Calculated properties

When At6 C6 in P2_1/c is calculated with HSE06+D3(BJ), the calculated minimum direct energy gap is 1.372 eV.

We ran optB88-vdW on LaTaO4 in Cmc21 (+3% uniaxial strain along [100]) and found that its calculated minimum direct energy gap is 3.225 eV.

We ran HSE06 on Tl2ZnF4 in I4/mmm and found that its calculated minimum direct energy gap is 4.906 eV and its median energy of optical excitations is 8.773 eV.

We ran HSE06 on Cd2Al3GaTe8 in C2 (on the lattice of Mg2Al3GaTe8) and found that its calculated minimum direct energy gap is 2.430 eV.

When K1 Rb1 Se1 Zn1 in F-43m is calculated with MS-B86bl, the calculated minimum direct energy gap is 2.017 eV.

When CH3N3O2Se in P-1 (lattice parameters set to CH3N3O2S values) is calculated with DSH, the calculated minimum direct energy gap is 7.158 eV.

We ran HSE06 on Ge2 Se1 Sn2 Te3 in C2/m and found that its calculated minimum direct energy gap is 0.410 eV.

When RuAsS in P21 (on the lattice of RuAsSe) is calculated with HSE06, the calculated minimum direct energy gap is 1.924 eV.